Simulation summary

| crystal | symmetry | method | remark | ΔE$_{mix}$ vs. R3m GeSi$_2$N$_4$ and R3m GeSn$_2$N$_4$ [meV/atom] |
|---|---|---|---|---|
| Ge$_2$SnSi$_3$N$_8$ | Cm | PW91 | doubtful: it includes the strain energy of another functional's geometry | 111.7 |